Formula, System, Functional, Remark, Transition level above valence band of amorphous InGa3Zn2O8 (+2/+1) [eV]
oxygen vacancy near the a-Al₂O₃/a-InGa₃Zn₂O₈ interface, "4.9 Å into the amorphous InGa3Zn2O8 from interface 1, at a site bonded to 1 Ga + 1 In + 1 Zn", HISS, one site in one model; a metastable level in HSE06; the glass itself may hold the carrier; a lower structure may be missing; the same calculation in HSE06 missed its lab check, 3.31